Crystal  Symmetry  System  Theory  Remark  Result
HfO2  Pca21  N on O's site, on the O site with 4 Hf neighbours at a mean 2.18 Å, net spin 1 μB at charge 0 and 0 μB at charge -1, in a metastable form at charge 0  DD-r2SCAN  from an extrapolated curve; such barriers missed their lab check, and real ones can be far lower  classical capture barrier from the configuration-coordinate curves (hole capture at charge -1) 0.18 eV
magnesium monoxide  Fm-3m, no. 225  Re-for-Mg substitution (ReMg), total magnetization (μB): 3 for q = +2, 2 for q = +1  DD-r2SCAN  the carrier changes its orbital on the way; from an extrapolated curve; such barriers missed their lab check, and real ones can be far lower  classical capture barrier from the configuration-coordinate curves (electron capture at charge +2) 1.37 eV
sapphire (aluminum(III) oxide)  -  interstitial Al (Al_{i}), total spin moment of 1 μB in the 0 charge state and 0 μB in the -1 charge state, with a metastable structure in the -1 charge state  HISS  the carrier changes its orbital on the way; such barriers missed their lab check, and real ones can be far lower  classical capture barrier from the configuration-coordinate curves (electron capture at charge 0) 0.06 eV; Marcus capture barrier (electron capture at charge 0) 0.05 eV
monoclinic gallium sesquioxide  -  interstitial H atom next to interstitial O (H_{i}–O_{i}), total spin moment of 1 μB in the 0 charge state and 0 μB in the -1 charge state, with a metastable structure in the -1 charge state  DD-r2SCAN  one charge is never the lowest (negative U); such barriers missed their lab check, and real ones can be far lower  classical capture barrier from the configuration-coordinate curves (electron capture at charge 0) 0.00 eV; Marcus capture barrier (electron capture at charge 0) 0.01 eV
wurtzite GaN  P63mc  Al on Ga's site next to a vacancy of Ga, net spin 1 μB at charge -2 and 0 μB at charge -3  HISS  such barriers missed their lab check, and real ones can be far lower  classical capture barrier from the configuration-coordinate curves (electron capture at charge -2) 0.15 eV; Marcus capture barrier (electron capture at charge -2) 0.17 eV; Marcus capture barrier (hole capture at charge -3) 1.28 eV
rutile titanium(IV) oxide  -  Tc-for-Ti substitution (TcTi), total magnetization (μB): 3 for q = 0, 2 for q = -1  HISS  a lower electronic state was found; depends on the cell's size; such barriers missed their lab check, and real ones can be far lower  classical capture barrier from the configuration-coordinate curves (electron capture at charge 0) 0.03 eV; Marcus capture barrier (electron capture at charge 0) 0.03 eV
diamond cubic elemental silicon  Fd-3m, no. 227  C on a lattice site next to Te on a lattice site (CSi–TeSi), total magnetization (μB): 1 for q = +1, 0 for q = 0  DD-r2SCAN  from an extrapolated curve; such barriers missed their lab check, and real ones can be far lower  classical capture barrier from the configuration-coordinate curves (electron capture at charge +1) 0.80 eV; classical capture barrier from the configuration-coordinate curves (hole capture at charge 0) 0.48 eV
zinc blende gallium monoarsenide  F-43m, no. 216  Sn-for-Ga substitution next to a Ga-site vacancy (SnGa–VGa), total magnetization (μB): 1 for q = -1, 0 for q = -2  DD-r2SCAN  from an extrapolated curve; such barriers missed their lab check, and real ones can be far lower  classical capture barrier from the configuration-coordinate curves (electron capture at charge -1) 0.25 eV; Marcus capture barrier (electron capture at charge -1) 0.60 eV; Marcus capture barrier (hole capture at charge -2) 0.19 eV